DFT results

Formula & Space group & System & Theory & Remark & Surface energy [J/m²] \\
\hline
(1 1 1) Zn2InCl5 surface & #227 & - & r2SCAN+rVV10 & may be polar & 0.30 \\
(1 1 -1) Nd5NSe4 surface & #12 & - & GGA-PBEsol & - & 0.79 \\
lithium antimonate (LiSbO3) & #52 & (0 1 2) face & r²SCAN & - & 1.29 \\
nickel orthovanadate (Ni3V2O8) & #64 & (1 3 1) face & r²SCAN & - & 1.11 \\
(11-20) ErMgAg surface & #189 & - & r²SCAN & - & 1.09 \\
lutetium scandate (LuScO3) & #185 & (11-20) face & r²SCAN & - & 1.17 \\
(0 0 1) GaZr2SiTe2 surface & #115 & - & r²SCAN & - & 0.07 \\
(1 1 4) Sr2CdS2F2 surface & #137 & - & r²SCAN & - & 0.67 \\